Simulation summary

[r2SCAN + transition-state theory with a kT/h prefactor] Si DB (back bonds: 2 Ge, 1 O) near the HfO₂/SiO₂/Si₀.₇₅Ge₀.₂₅(001) interface (Si₀.₇₅Ge₀.₂₅ pseudomorphic to Si), 0.4 Å into the Si0.75Ge0.25 from interface 4, the lower (001) face of Si0.75Ge0.25 against SiO2, total charge 0, reaction: Si-H + H2S → Si-SH + H2 (remark: one path at one site in one model; not checked against measurements): base-10 logarithm of the zero-point-corrected forward rate in s⁻¹ at 125 °C = -5.0, base-10 logarithm of the zero-point-corrected forward rate in s⁻¹ at 400 °C = 2.5
[r2SCAN + transition-state theory with a kT/h prefactor] Si_2O≡Si dangling bond near the Si(001)/SiO₂ interface, 1.2 Å into the Si from interface 1, total charge +1, reaction: Si-H + H in a bond of the channel → bare Si + H2 (remark: one path at one site in one model; the reactants have a lower arrangement; the same calculation in HSE06 missed its lab check): base-10 logarithm of the zero-point-corrected forward rate in s⁻¹ at 125 °C = -0.1, base-10 logarithm of the zero-point-corrected forward rate in s⁻¹ at 400 °C = 5.5
[r2SCAN + transition-state theory with a kT/h prefactor] interfacial Ge dangling bond (Si₂Ge back-bonds) at SiO₂ on unstrained Si₀.₅Ge₀.₅(001), 0.5 Å into the Si0.5Ge0.5 from interface 2, total charge +1, reaction: Ge-H + H on an anion → bare Ge + H2 (remark: one path at one site in one model; the same calculation in HSE06 missed its lab check): base-10 logarithm of the zero-point-corrected forward rate in s⁻¹ at 125 °C = 9.9, base-10 logarithm of the zero-point-corrected forward rate in s⁻¹ at 400 °C = 11.4, log10 of the ZPE-corrected reverse rate constant in s⁻¹ at 125 °C = 8.6, log10 of the ZPE-corrected reverse rate constant in s⁻¹ at 400 °C = 10.6
[HSE06 + transition-state theory with a kT/h prefactor] V_O near the GeO₂/Ge(001) interface, 0.6 Å into the amorphous GeO2 from interface 1, total charge 0, reaction: among the atoms of Ge-Ge + HCl, a step that breaks Ge-Ge and O-H and forms Ge-Cl, Ge-O, Ge-H and Ge-O (remark: one path at one site in one model; a more direct path may be much lower; may include a change elsewhere in the stack; not checked against measurements): base-10 logarithm of the zero-point-corrected forward rate in s⁻¹ at 125 °C = 7.5, base-10 logarithm of the zero-point-corrected forward rate in s⁻¹ at 400 °C = 9.9, log10 of the ZPE-corrected reverse rate constant in s⁻¹ at 125 °C = -14.4, log10 of the ZPE-corrected reverse rate constant in s⁻¹ at 400 °C = -3.0
[RPBE + transition-state theory with a kT/h prefactor] unbroken Si-O bond near the SiO₂-on-4H-SiC(11-20) interface, 0.2 Å into the 4H-SiC from interface 1, total charge 0, reaction: Si-O + H2O → Si-OH + H-O (remark: one path at one site in one model; may include a change elsewhere in the stack; not checked against measurements): base-10 logarithm of the zero-point-corrected forward rate in s⁻¹ at 125 °C = -31.8, base-10 logarithm of the zero-point-corrected forward rate in s⁻¹ at 400 °C = -13.3
[HISS + transition-state theory with a kT/h prefactor] an O vacancy near the interface of SiO2 on the polar faces of GaN, 3.0 Å into the amorphous SiO2 from interface 1, the Ga face, (0001), of GaN against SiO2, total charge 0, reaction: among the atoms of Si-Si + HF, a step that breaks Ga-F, Si-Si and O-H and forms Ga-H, Si-F and Si-F (remark: one path at one site in one model; a more direct path may be much lower; more than one step, with one saddle converged; not checked against measurements): base-10 logarithm of the zero-point-corrected forward rate in s⁻¹ at 125 °C = -5.4, base-10 logarithm of the zero-point-corrected forward rate in s⁻¹ at 400 °C = 2.3, log10 of the ZPE-corrected reverse rate constant in s⁻¹ at 125 °C = -22.4, log10 of the ZPE-corrected reverse rate constant in s⁻¹ at 400 °C = -7.7
[HSE06 + transition-state theory with a kT/h prefactor] single O vacancy in the near-interface region of an amorphous SiO₂/(-201)-oriented β-Ga₂O₃ structure, 0.4 Å into the amorphous SiO2 from interface 1, total charge 0, reaction: the O vacancy + H2 → 2 H on its cations (remark: one path at one site in one model; not checked against measurements): base-10 logarithm of the zero-point-corrected forward rate in s⁻¹ at 125 °C = 8.1, base-10 logarithm of the zero-point-corrected forward rate in s⁻¹ at 400 °C = 10.3, log10 of the ZPE-corrected reverse rate constant in s⁻¹ at 125 °C = -23.9, log10 of the ZPE-corrected reverse rate constant in s⁻¹ at 400 °C = -8.6
[HSE06+D3(BJ) + transition-state theory with a kT/h prefactor] a regular O atom near the interface of amorphous Al2O3 on SnO(001), 2.7 Å into the amorphous Al2O3 from interface 1, total charge +1, reaction: O-H → H on another O, sought towards the channel's middle (remark: one path at one site in one model; not checked against measurements): base-10 logarithm of the zero-point-corrected forward rate in s⁻¹ at 125 °C = 4.7, base-10 logarithm of the zero-point-corrected forward rate in s⁻¹ at 400 °C = 8.3, log10 of the ZPE-corrected reverse rate constant in s⁻¹ at 125 °C = -13.4, log10 of the ZPE-corrected reverse rate constant in s⁻¹ at 400 °C = -2.4
[HISS + transition-state theory with a kT/h prefactor] V_O near the interfaces of a HfO₂/SiO₂ bilayer on Si(110), 2.0 Å into the amorphous SiO2 from interface 3, the second interface of SiO2 with HfO2, total charge +1, reaction: H in the O vacancy → the vacancy + H on a nearby anion (remark: one path at one site in one model; not checked against measurements): base-10 logarithm of the zero-point-corrected forward rate in s⁻¹ at 125 °C = -24.0, base-10 logarithm of the zero-point-corrected forward rate in s⁻¹ at 400 °C = -8.7
[r2SCAN + transition-state theory with a kT/h prefactor] a regular Hf-O bond near the interface of orthorhombic HfO2(100) on amorphous SiO2, 0.6 Å into the orthorhombic HfO2 from interface 1, total charge 0, reaction: Hf-O + H2O → Hf-OH + H-O (remark: one path at one site in one model; a route with other bond changes is lower; not checked against measurements): base-10 logarithm of the zero-point-corrected forward rate in s⁻¹ at 125 °C = 0.1, base-10 logarithm of the zero-point-corrected forward rate in s⁻¹ at 400 °C = 5.6, log10 of the ZPE-corrected reverse rate constant in s⁻¹ at 125 °C = 3.3, log10 of the ZPE-corrected reverse rate constant in s⁻¹ at 400 °C = 7.5
[r2SCAN+rVV10 + transition-state theory with a kT/h prefactor] a Si dangling bond (backed by three O) near the interface of SiO2 on Si0.75Ge0.25(001) strained to Si, 3.6 Å into the amorphous SiO2 from interface 2, total charge 0, reaction: Si-H + H2S → Si-SH + H2 (remark: one path at one site in one model; not checked against measurements): base-10 logarithm of the zero-point-corrected forward rate in s⁻¹ at 125 °C = -7.4, base-10 logarithm of the zero-point-corrected forward rate in s⁻¹ at 400 °C = 1.2
[HISS + transition-state theory with a kT/h prefactor] V_O near the interface of orthorhombic Hf₀.₅Zr₀.₅O₂ with its (100) face on amorphous Al₂O₃, 1.3 Å into the amorphous Al2O3 from interface 1, total charge +1, reaction: H in the O vacancy → the vacancy + H on a nearby anion (remark: one path at one site in one model; not checked against measurements): base-10 logarithm of the zero-point-corrected forward rate in s⁻¹ at 125 °C = -17.4, base-10 logarithm of the zero-point-corrected forward rate in s⁻¹ at 400 °C = -4.8
[r2SCAN + transition-state theory with a kT/h prefactor] V_O near the interface of orthorhombic Hf₀.₅Zr₀.₅O₂ with its (100) face on amorphous SiO₂, 1.8 Å into the amorphous SiO2 from interface 1, total charge 0, reaction: Si-Si + HF → Si-F + H-Si (remark: one path at one site in one model; an end point may not be fully relaxed; may include a change elsewhere in the stack; not checked against measurements): base-10 logarithm of the zero-point-corrected forward rate in s⁻¹ at 125 °C = -6.3, base-10 logarithm of the zero-point-corrected forward rate in s⁻¹ at 400 °C = 1.8
[HISS + transition-state theory with a kT/h prefactor] unsaturated As bond with As, Ga and In back-bonds, one each, near the interface of Al₂O₃ on As-terminated In₀.₅Ga₀.₅As(001), 1.4 Å into the In0.5Ga0.5As from interface 2, the lower As-terminated (001) face of In0.5Ga0.5As against Al2O3, total charge 0, reaction: As-H → H in one of that atom's back bonds (remark: one path at one site in one model; the bonds that change differ from those named; the reactants have a lower arrangement; not checked against measurements): base-10 logarithm of the zero-point-corrected forward rate in s⁻¹ at 125 °C = 3.3, base-10 logarithm of the zero-point-corrected forward rate in s⁻¹ at 400 °C = 7.5